DFT results

[DFT (PBEsol)] RhNiAl2 (Fm-3m, no. 225), (110) surface plane, film 16.6 angstroms in thickness: work function = 4.91 eV
[TASK] Hf2NbWC4 (C2/m), (010) surface, 7.9 Å film: work function = 2.91 eV